Compound	Space group	Method	States at the Fermi level [per eV per atom]
Zr6AuZn5	Immm	DFT-r2SCAN	0.64
Au2Zn8Sn	No. 12	DFT-r2SCAN	0.33
CaRh6Bi4	No. 187	DFT-r2SCAN	0.50
Zr6MnFe	No. 38	DFT-r2SCAN	0.93
YSc2RhIn3Ge2	No. 38	DFT-r2SCAN	0.29
In3Se4	No. 12	r²SCAN+rVV10	0.17
Ca3IrSi3	No. 63	DFT-r2SCAN	0.43
LaAl12O19	No. 186	DFT-r2SCAN	0.11
Sc4Mg3Ru	P4/mmm	DFT-r2SCAN	0.54
Nb5Al2C3	R-3m	DFT-r2SCAN	0.29
Ba7Ag4Au	No. 8	DFT-r2SCAN	0.71
NiRh3Ir12	No. 123	DFT-r2SCAN	0.95